Computed values

[transition-state theory on HSE06-D3(BJ)//r²SCAN+rVV10] a-SiO2 with a surface OH coverage of 4.1 per nm², bis(tert-butylimido)bis(dimethylamido)molybdenum adsorbed on a full inhibitor layer of butylphosphonic acid (bound by BuPO3H2 + OH* → PC4H10O3* + H2O; 3.4 per nm²), 1.45 nm² supercell (remark: not checked against measurements; one patch of a glass that a learned potential made; the slab has a lower form; with estimated vibrations): Arrhenius Ea for molecular desorption at 250 °C = 0.88 eV, log10 of the rate coefficient for molecular desorption in s⁻¹ at 150 °C = 9.2, log10 of the rate coefficient for molecular desorption in s⁻¹ at 250 °C = 11.3, log10 of the rate coefficient for molecular desorption in s⁻¹ at 350 °C = 12.6
[ωB97M-V/SMD//B3LYP-D4] second transition state in the aqueous oxidation of the Ge-H bond of GeF3-H by peracetic acid, 3 further explicit waters, etchant at 1 mol/L, multistep oxidation; at this point: Ge-O forms: Wiberg index of the scissile Ge–H bond to the leaving group = 0.85, IAO-derived charge of the germanium center = 1.59 e, IAO-derived partial atomic charge on the H being displaced = -0.11 e, WBI(Ge–O, forming) = 0.07
[r²SCAN+rVV10//rev-vdW-DF2] copper dialuminide(112) surface (space group I4/mcm, tetragonal), outer planes as cut: Al/Al2Cu2/Al/Al at depths of 0.0/0.7/1.3/2.1 Å, axes: 6.0 × 6.0 × 4.9 Å (remark: not checked against measurements; in this method the crystal is unstable against its neighbouring phases): surface energy = 1.43 J/m^2
[r²SCAN+rVV10 with HSE06 band edges] 2H-tungsten(IV) selenide, Ru in an interstitial position, dopant-favourable growth limit, μ_Ru − μ_Ru(elemental) = 0 eV (remark: a lower state may be missing; not checked against measurements): defect formation energy of the +2 charge state for EF at the valence band edge = 3.01 eV, defect formation energy of the +1 charge state for EF at the valence band edge = 3.25 eV, defect formation energy of the 0 charge state for EF at the valence band edge = 3.78 eV, defect formation energy of the -1 charge state for EF at the valence band edge = 4.70 eV, defect formation energy of the -2 charge state for EF at the valence band edge = 5.91 eV, defect formation energy E^f for a mid-gap Fermi level = 3.78 eV
[RPBE//r²SCAN+rVV10] initially bare Ru(0001), after adsorbing 1.3 Br per nm², removal of one surface atom as Ru(g), 0.76 nm² cell (remark: not checked against measurements; an upper bound): energy of removal at the most favourable site found, using surface ligands where any are needed = 7.37 eV
[B2GP-PLYP-D3(BJ)//ωB97X-D3(BJ)] the gas-phase dissociative electron attachment e⁻ + SiH2(NH2) → SiH(NH2) + H⁻ (remark: not checked against measurements): thermodynamic threshold (T = 0 K) = 1.67 eV
[HSE06 on r²SCAN geometries] amorphous In-Ga-Zn oxide (In:Ga:Zn = 2:1:1), In atom (with a share of the trapped electrons; neighbours O at 2.14, 2.23, 2.23 and 2.54 Å; nearest metal Ga at 2.80 Å; 1.75 Å from the defect) at an O vacancy holding one H (charge -1; as H on metal; the missing O was bonded to 2 In and 1 Ga; nearest metals Ga at 1.5 Å, In at 1.7 Å, In at 2.3 Å, Ga at 3.8 Å and In at 3.9 Å) (remark: such values missed their lab check, which had only other elements; a learned potential made the glass; metals trap two of the electrons, and in HSE06 such forms are almost never as stable as charge +1): C_Q(¹¹⁵In) = -391 MHz, electric-field-gradient (EFG) asymmetry η = 0.30
[PBEsol] Al3Ti (space group I4/mmm), randomly placed Al atoms on Ti sites, D022 structure, 3.1 per 100 lattice sites, or 12% of the Ti sites: typical nearest-neighbor distance d(Ti–Ti) = 3.82 Å, typical separation of Ti from its nearest Al neighbour = 2.70 Å, typical nearest-neighbor distance d(Al–Al) = 2.70 Å
[PBEsol on rescaled r²SCAN geometries] scandium trialuminide (space group Pm-3m, cubic), substrate-free layer, 1.02 nm thick, parallel to the (100) plane, conduction along [010] at 300 K, ordered array of 6 hydrogen adatoms per nm² on the upper face of 5 atomic layers ending in aluminum on both sides (remark: not checked against measurements): ballistic conductance per unit width = 7.94 G₀/nm, ballistic Landauer conductance per cross-sectional area G/A = 0.604 ×10¹⁵ S/m², ballistic conductance per area normalized to the bulk value = 1.03, ratio of electrical conductivity to that of the bulk for a common constant relaxation time = 0.772, ballistic conductance relative to the clean film along the same crystal direction = 1.15
[HISS] oxygen interstitial close to the amorphous Al2O3/amorphous InGaZn4O7 interface, 7.0 Å into the amorphous InGaZn4O7 from interface 2, bonded to 1 In + 3 Zn at charge +2, bonded to 1 Ga + 2 In + 1 Zn at charge -2, Fermi level at the VBM of amorphous InGaZn4O7, against O2 molecules (remark: one site in one model; the defect moves or rebonds away from this site; not checked against measurements): formation energy, charge state +2 = -1.88 eV, formation energy, charge state +1 = -0.63 eV, formation energy, charge state 0 = 0.72 eV, formation energy, charge state -1 = 3.13 eV
[ωB97M-V//ωB97X-D3(BJ)] the gas-phase dissociation MoCl5(NHMe2)⁻ → MoCl4(NHMe2) + Cl⁻ (remark: not checked against measurements; far from the other functionals): ΔE of dissociation at 0 K = 2.14 eV
[ωB97X-D3(BJ)] the gas-phase abstraction SiH2I2 + H → SiH2I + HI: activation entropy at 298 K and 1 bar relative to the separated reactants on the doublet surface = -85.0 J/(mol K), zero-point energy of the doublet transition state relative to the separated reactants = 3.4 kJ mol⁻¹
[a collision-limit estimate on r²SCAN-D4//PBE0-D3(BJ)] gas-phase reaction SiMe(OH)3 → SiMe(OH)2 + OH (remark: not checked against measurements): upper limit of log10 k∞ (k∞ in s⁻¹) at 200 °C = -41.5, upper limit of log10 k∞ (k∞ in s⁻¹) at 300 °C = -31.0, upper limit of log10 k∞ (k∞ in s⁻¹) at 400 °C = -23.7
[ωB97X-D3(BJ)] gaseous Ir(NH3)⁻, triplet, in loosely held pieces, anion of: ammineiridium: Ir Hirshfeld charge = -0.87 e, Hirshfeld spin on Ir = 2.00
[ωB97M(2)//PBE0-D3(BJ)] gas-phase reaction SnF4(NH2Me) → SnF4 + MeNH2 (remark: not checked against measurements): ΔH_diss(298 K) of the bond = 130.8 kJ mol⁻¹
[r2SCAN] glassy InGaZnO4, O atom (neighbours Ga at 1.93 Å (which has 3 O), In at 2.18 Å (6 O), In at 2.18 Å (5 O), In at 2.23 Å (4 O); 2.77 Å from the defect) at an O vacancy holding one H (charge 0; as H on metal; the missing O was bonded to 2 In and 1 Ga; nearest metals Ga at 2.1 Å, Ga at 2.3 Å, In at 2.5 Å, In at 2.7 Å and In at 3.4 Å) (remark: not checked against measurements; a learned potential made the glass; it may ionize in a larger cell; this form is never the stable one in HSE06): contact hyperfine parameter for O-17 = -82.0 MHz, ¹⁷O hyperfine principal value (smallest in magnitude) = -75.0 MHz, intermediate-magnitude principal component of the oxygen-17 hyperfine interaction = -75.0 MHz, largest-magnitude ¹⁷O A-tensor principal component = -95.0 MHz
[transition-state theory on optB88-vdW//r²SCAN+rVV10] bare Co(0001), (ethylcyclopentadienyl)(pyrrolyl)ruthenium adsorbed, 0.84 nm² cell, gas at 10 Pa (remark: not checked against measurements; crowded by its periodic images; the adsorbed molecule has a nearly broken bond): log10 θ_mol,eq (fractional, non-reactive) at 250 °C = 0.0
[B3LYP-D4/C-PCM] second transition state in the aqueous cleavage of the Si-N bond of Si(NH2)F2-NH2 (a cluster model of silicon nitride) by HF with H3O⁺, 3 further explicit waters, etchant at 1 mol/L, its parts already together, associative path; at this point: H transfer: d(Si–N) for the bond to the leaving group = 1.926 Å, absolute value of the imaginary frequency = 899 1/cm
[BEEF-vdW on rescaled rev-vdW-DF2 geometries] substitutional Ag atom in the top layer of Rh(111) (remark: the same calculation in rev-vdW-DF2 missed its lab check on pure metals): E_sub (Ag replacing Rh, solid Ag and Rh as references) = 0.06 eV, segregation energy E_seg with respect to the same type of site at a depth of 4.3 Å (negative if this site is favoured) = -1.14 eV
[ωB97X-D3(BJ)] product complex (PC) for the silylation SnCl2(g) + Si2H6(g) → Sn(SiH3)Cl(g) + SiH3Cl(g), singlet state: d(Sn–Cl) for the bond broken by the reaction = 2.97 Å, Sn-Cl MBO (bond broken on reaction) = 0.23, Si–Si distance (breaking bond) = 4.41 Å, MBO of the breaking Si–Si bond = 0.00, Sn–Si distance (bond formed in the reaction) = 2.62 Å, Sn-Si Mayer bond order (bond formed by the reaction) = 0.94
[B2GP-PLYP-D3(BJ)//ωB97X-D3(BJ)] gas-phase dissociative electron attachment e⁻ + Ir(MeCp)(chd) → Ir(chd)⁻ + MeCp, chd: 1,3-cyclohexadiene (remark: not checked against measurements): thermodynamic threshold (T = 0 K) = 5.08 eV
[scalar-relativistic PBE0] pair of neutral La and Hf atoms in vacuum, lowest electronic state found, unrestricted calculation (remark: unlike r2SCAN's): net number of unpaired electrons at 0.7 Å = 3
[r²SCAN + transition-state theory with a kT/h prefactor] a Ge dangling bond (backed by two Ge and one Si) near the interface of SiO2 on relaxed Si0.25Ge0.75(001), 0.5 Å into the Si0.25Ge0.75 from interface 2, total charge 0, reaction: Ge-H → bare Ge + H in a nearby bond (remark: one path at one site in one model; the same calculation in HSE06 missed its lab check): base-10 logarithm of the zero-point-corrected forward rate in s⁻¹ at 125 °C = -16.0, base-10 logarithm of the zero-point-corrected forward rate in s⁻¹ at 400 °C = -4.0
[r2SCAN] wurtzite GaN (space group P63mc), As on N's site next to interstitial H, in its lowest form at each charge (remark: not checked against measurements): lowest eigenvalue of the elastic dipole tensor in charge state +1, with the Fermi level at the VBM (positive for lattice expansion) = 20.4 eV, elastic dipole P_mid (intermediate eigenvalue, positive for outward expansion of the crystal), charge +1, EF = VBM = 29.1 eV, largest principal value of the elastic dipole tensor in charge state +1 with the Fermi level at the VBM (positive for lattice expansion) = 34.2 eV
[detailed balance with unit sticking on r²SCAN+rVV10//rev-vdW-DF2] atomic F adsorbed on Si-terminated IrSi(011) (axes b < a < c) (remark: the same calculation in rev-vdW-DF2 missed its lab check on binding energies): log10(k_des/s⁻¹) at 200 °C = -43.3, log10(k_des/s⁻¹) at 300 °C = -33.2, log10(k_des/s⁻¹) at 400 °C = -26.1
[PBEsol ΔSCF on r²SCAN+rVV10 geometries] Ir(111)-(2×2)-O (θ = 1/4, fcc sites), O atom (in C2H3O; bonded to C, and to Ir of the surface) of reacted acetic acid (split into C2H3O (on Ir and O) and OH (on Ir)), adsorption density 0.98 nm⁻² (remark: other products may be lower): O 1s binding energy (referenced to the Fermi level, calibrated to one measured line) = 531.34 eV
[r2SCAN] a-GaZnO (Ga:Zn = 1:1), 36 Ga atoms, pristine structure from quench run 1 (remark: not checked against measurements; a learned potential made the glass): Ga 1s XPS binding energy shift from the all-Ga average (initial-state approximation, mean of the 30 sites coordinated to 4 O) = 0.01 eV, Ga 1s XPS binding energy shift from the all-Ga average (initial-state approximation, mean of the 6 sites coordinated to 5 O) = -0.06 eV
[r²SCAN with HSE06 band edges] hafnium zirconate (space group P-1, triclinic), P in an interstitial position, ordered compound, μi set to the pure elements (remark: a lower state may be missing; not checked against measurements): defect formation energy E^f for a mid-gap Fermi level = 2.06 eV, most stable charge state with the Fermi level at midgap = 3 e
[LAK ΔSCF on r²SCAN geometries] In-Ga-Zn oxide (amorphous, 4:1:1 metal atomic ratio), O atom (neighbours Ga at 1.82 Å (which has 4 O), Ga at 1.87 Å (4 O), Zn at 2.05 Å (4 O); 3.23 Å from the defect) at an O vacancy holding one H (charge +1; as H on metal; the missing O was bonded to 1 In and 2 Ga; nearest metals Ga at 1.8 Å, In at 2.3 Å, Ga at 2.7 Å, In at 3.6 Å and In at 3.6 Å) (remark: not checked against measurements; a learned potential made the glass; without the cell's charged background, about 0.2 eV higher per unit of positive charge): ΔBE(O 1s) relative to the O mean in the defect-free film = 0.82 eV
[r²SCAN-D4//ωB97X-D3(BJ)] dissociative electron attachment to gas-phase CF3CH2 yielding CF3CH⁻ + H, parent molecule: 2,2,2-trifluoroethyl radical (remark: not checked against measurements): thermodynamic threshold (T = 0 K) = 2.78 eV
[PBE0-D3(BJ)] gas-phase reaction AlEtCl2 → AlCl2 + Et: Al-L bond length in the reactant (L = leaving ligand, bound through C) = 1.938 Å, cumulative Wiberg-Mayer bond order of the leaving ligand to the remaining fragment = 0.83, relaxed force constant of the bond that breaks = 236 N/m, atoms-in-molecules (AIM) charge on the leaving ligand in the reactant = -0.69 e, electronic dissociation energy with fragments kept at their geometries in the reactant = 359 kJ mol⁻¹
[ωB97M-V without VV10//ωB97X-D3(BJ)] gaseous GeH2(NCMe), name: (acetonitrile)dihydridogermanium: electric dipole moment = 7.07 D